Relaxed structures from a DFT study of these cases:
- bulk wurtzite Al0.67Sc0.33N; ordered alloy with zigzag chains of the rarer cation, stress-free
- bulk fcc Ir; stress-free
- a shorted capacitor of wurtzite Al0.67Sc0.33N (0001) between Ir(111) electrodes; 8 cation planes thick, ordered alloy with zigzag chains of the rarer cation, fcc Ir strained to fit the film, abrupt single-domain model

They can include metastable forms, forms that only their symmetry keeps from distorting, and reference structures, such as a clean host or a free molecule. Many lattices were held, and may come from another functional. Learned potentials proposed many of the starting structures, and made any amorphous part.

A periodic stack of film and electrode (32 Al, 40 Ir, 48 N and 16 Sc atoms), relaxed in r2SCAN+rVV10 with its third lattice vector free:
136
Lattice="5.6364 0 0 0 9.8101 0 2.8294 -3.2395 31.1046" pbc="T T T"
N 2.901 1.764 1.864
N 5.719 3.12 1.867
N 5.719 6.669 1.864
N 2.9 8.025 1.867
N 5.499 -0.011 1.984
N 2.681 4.894 1.984
Sc 1.932 -0.011 2.385
Al 4.69 1.657 2.442
Al 1.872 3.225 2.442
Sc 4.751 4.894 2.385
Al 1.872 6.563 2.442
Al 4.69 8.13 2.442
N 4.616 1.76 4.328
N 1.798 3.121 4.328
N 1.798 6.665 4.328
N 4.617 8.026 4.328
N 2.018 -0.012 4.541
N 4.836 4.893 4.541
Sc 5.568 -0.012 4.876
Al 2.836 1.673 4.931
Al 5.654 3.207 4.93
Sc 2.75 4.893 4.876
Al 5.654 6.578 4.931
Al 2.836 8.113 4.93
N 2.916 1.773 6.812
N 5.735 3.107 6.811
N 5.735 6.678 6.812
N 2.916 8.012 6.811
N 5.497 -0.012 7.033
N 2.679 4.893 7.033
Sc 1.96 -0.013 7.329
Sc 4.778 4.893 7.329
Al 4.689 1.676 7.427
Al 1.871 3.205 7.427
Al 1.871 6.581 7.427
Al 4.689 8.11 7.427
N 4.612 1.776 9.304
N 1.794 3.101 9.304
N 1.793 6.681 9.304
N 4.612 8.006 9.304
N 2.037 -0.014 9.49
N 4.856 4.891 9.49
Sc 5.578 -0.014 9.792
Sc 2.759 4.891 9.792
Al 2.838 1.667 9.912
Al 5.656 3.21 9.913
Al 5.656 6.572 9.912
Al 2.838 8.115 9.913
N 2.912 1.765 11.793
N 5.73 3.109 11.793
N 5.73 6.67 11.793
N 2.912 8.014 11.793
N 5.496 -0.015 11.944
N 2.678 4.89 11.944
Sc 1.938 -0.016 12.295
Sc 4.756 4.89 12.295
Al 4.695 1.655 12.383
Al 1.877 3.219 12.383
Al 1.877 6.56 12.383
Al 4.695 8.124 12.383
N 4.628 1.747 14.264
N 1.811 3.127 14.264
N 1.81 6.652 14.264
N 4.629 8.032 14.264
N 2.014 -0.017 14.461
N 4.832 4.888 14.461
Sc 5.578 -0.015 14.841
Sc 2.759 4.89 14.841
Al 2.841 1.666 14.859
Al 5.66 3.205 14.859
Al 5.659 6.572 14.859
Al 2.842 8.11 14.859
N 2.929 1.772 16.727
N 5.75 3.097 16.728
N 5.747 6.677 16.727
N 2.932 8.002 16.728
N 5.486 -0.014 17.062
N 2.667 4.891 17.062
Sc 1.982 -0.02 17.327
Sc 4.8 4.885 17.327
Al 4.694 -1.727 17.408
Al 4.688 1.697 17.415
Al 1.876 3.178 17.408
Al 1.87 6.602 17.415
Ir 5.594 0.02 19.681
Ir 2.776 4.925 19.681
Ir 2.813 0.038 19.847
Ir 4.205 2.47 19.808
Ir 7.034 2.455 19.81
Ir 5.632 4.943 19.847
Ir 4.216 7.361 19.81
Ir 7.024 7.375 19.808
Ir 4.228 -0.815 21.932
Ir 6.997 -0.748 21.922
Ir 5.577 1.614 21.93
Ir 7.046 4.09 21.932
Ir 4.178 4.157 21.922
Ir 2.759 6.519 21.93
Ir 2.795 1.662 21.956
Ir 5.613 6.567 21.956
Ir 2.782 -1.619 24.089
Ir 5.61 -1.608 24.093
Ir 4.182 0.824 24.11
Ir 7.013 0.85 24.104
Ir 2.791 3.297 24.093
Ir 5.6 3.286 24.089
Ir 7.001 5.73 24.11
Ir 4.195 5.755 24.104
Ir 6.942 -2.453 26.279
Ir 4.228 -2.365 26.283
Ir 2.809 0.041 26.324
Ir 5.682 -0.037 26.277
Ir 4.123 2.452 26.279
Ir 7.046 2.54 26.283
Ir 2.863 4.868 26.277
Ir 5.627 4.946 26.324
Ir 5.611 1.648 28.243
Ir 2.793 6.553 28.243
Ir 7.106 -0.935 28.455
Ir 4.294 -0.667 28.456
Ir 2.641 1.654 28.498
Ir 4.288 3.97 28.455
Ir 7.112 4.238 28.456
Ir 5.459 6.559 28.498
N 7.392 -1.376 30.488
N 4.57 -0.218 30.489
N 4.574 3.529 30.488
N 7.388 4.687 30.489
N 7.79 1.655 30.641
N 4.971 6.56 30.641
Sc 5.609 1.656 30.864
Sc 8.428 6.561 30.864
Al 5.659 -1.585 31.085
Al 2.84 -0.01 31.089
Al 2.84 3.32 31.085
Al 5.659 4.895 31.089
